Simulation summary

According to r2SCAN0, AsSeCl (space group P3m1) has a calculated direct gap E_g,dir of 2.414 eV. At the PET-OMAD-S (machine-learned potential) level, rhombohedral Pb4CdSTe4 (space group R3m) shows a G_VRH of 16.92 GPa, a Hill-averaged Young's modulus of 45.01 GPa, an elastic constant C11 of 63.66 GPa, an elastic constant C12 of 31.30 GPa, an elastic constant C13 of 37.00 GPa and an elastic constant C33 of 59.38 GPa. At the BEEF-vdW level, tetragonal B5N2P2As (space group I-4m2) shows a directionally averaged hole effective mass (harmonic mean) of 0.301 m0, a G_VRH of 172.2 GPa, a Hill-averaged Young's modulus of 397.2 GPa, an elastic constant C11 of 434.3 GPa and an elastic constant C12 of 32.26 GPa. At the OFR2 level, trigonal HfZrS3Te (space group P3m1) shows an electronic DOS in a window of about ±0.2 eV centered on the Fermi energy of 0.223 states/eV per atom. At the PBEsol level, trigonal Sn5C (tin carbide) (space group P3m1) (remark: without LO-TO splitting) shows a highest phonon wavenumber at q = 0 (without LO–TO splitting) of 512 1/cm. According to TPSSh, alpha-GeTe (space group R3m) (+3% uniaxial strain along [11-20], other dimensions held) has a calculated direct gap E_g,dir of 1.170 eV. According to OFR2, rhombohedral Hf3NbN3 (hafnium niobium nitride) (space group R3m) (remark: doubtful: it includes the strain energy of another functional's geometry) has a formation energy of -1.51 eV/atom. At the r²SCAN level, SnSi5 (space group P2/m) shows a V/N of 22.2 Å^3/atom. According to PBEsol, hexagonal intermetallic LaZn2 (space group P6/mmm) has an electronic DOS in a window of about ±0.4 eV centered on the Fermi energy of 0.814 states/eV per atom and a maximum zone-centre vibrational frequency of the computational cell of 175.3 1/cm. At the HSE06 level, tetragonal intermetallic BaMn2Bi2 (space group I4/mmm) (at 1 GPa) shows a calculated band gap E_g of 0.62 eV. According to r2SCAN+rVV10, SnGeO2 (space group P4/nmm) (+1% uniaxial strain along [100]) (remark: without LO-TO splitting) has a highest phonon wavenumber at q = 0 (without LO–TO splitting) of 556 1/cm. According to PET-MAD-S 1.6 (machine-learned potential), SrAuP (space group P-6m2) has a B_0 of 64 GPa. At the PBEsol+D3(BJ) level, tetragonal intermetallic SrLa2Hg3 (space group P4/mmm) (shear strain of +4.5% between the [100] and [001] directions) shows an electronic DOS in a window of about ±0.2 eV centered on the Fermi energy of 0.965 states/eV per atom, a strain energy E_s of 5.473 meV/atom and a τ of 1.383 GPa. At the PET-MAD-S 1.6+D3(BJ) (machine-learned potential) level, SrN3Br (space group P21/m) (remark: without LO-TO splitting) shows a highest phonon wavenumber at q = 0 (without LO–TO splitting) of 2141 1/cm. At the HSE06 level, K2CdZnP2 (space group P-6m2) shows a lattice parameter a of 4.264 Å, a length of lattice vector c of 10.15 Å, a density of 3.304 g/cm3 and a mean nearest-neighbour (NN) spacing of 2.813 Å. According to HSE06, cubic intermetallic TaMo2 (space group Fd-3m) has a calculated band gap E_g of 0.00 eV. According to r²SCAN, monoclinic In2GaP2Sb (space group Cm) (remark: without LO-TO splitting) has a highest phonon wavenumber at q = 0 (without LO–TO splitting) of 346 1/cm. At the HSE06 level, LaInF6 (space group Fm-3m) shows a calculated direct gap E_g,dir of 8.345 eV. According to DD-PBE0, 3C-silicon carbide (space group F-43m) (shear strain of +0.75% between the [110] and [001] directions) has a calculated band gap E_g of 2.29 eV. In the lab, unstrained SiC (3C, F-43m) shows a band gap of 2.3 eV (indirect). According to r2SCAN+rVV10, rhombohedral intermetallic PdCu2Sn4 (space group R-3m) has a V/N of 20.1 Å^3/atom. According to PBEsol, Ta3Pd2 (space group I4/mmm) (-2% biaxial strain in the (001) plane) (remark: without LO-TO splitting) has a highest phonon wavenumber at q = 0 (without LO–TO splitting) of 192 1/cm. At the r²SCAN level, rhombohedral Ga4NP2Bi (space group R3m) shows a formation energy of -0.09 eV/atom. At the PBEsol level, tetragonal intermetallic Rh2AgZn3 (space group P4/mmm) (remark: without LO-TO splitting) shows a highest phonon wavenumber at q = 0 (without LO–TO splitting) of 225 1/cm. According to MACE-MPA-0 (machine-learned potential), tetragonal Ni2Ag2SnSb (nickel silver tin antimonide) (space group P4mm) has a G_VRH of 25.51 GPa, a Hill-averaged Young's modulus of 70.46 GPa, an elastic constant C11 of 118.9 GPa, an elastic constant C12 of 103.0 GPa, an elastic constant C13 of 77.46 GPa and an elastic constant C33 of 136.8 GPa.